| Formula | System | Method | Remark | E_opt(-1 → 0) above EV of 4H-SiC [eV] | ΔQ between the relaxed geometries of charge states 0 and -1 [amu^½ Å] |
|---|---|---|---|---|---|
| O vacancy near where SiO2 meets the (1-100) face of 4H-SiC | 1.2 Å into the amorphous SiO2 from interface 2, at a site bonded to 2 Si | HSE06 | one site in one model; a metastable level; the defect moves or rebonds away from this site; this method missed its lab check; includes rebonding | 0.44 | 9.6 |